Calculated properties

Q: What does r²SCAN give for Ta2Ni9Cu (space group P4/mmm)?
A: The site moments (Cu) is 0.05 μB.

In the lab, FeAl2O4 (cubic, Fd-3m) shows a formation enthalpy of -1975 kJ/mol.
Q: What does r2SCAN+U give for FeAl2O4 (space group Imma)?
A: The formation energy is -2.79 eV per atom.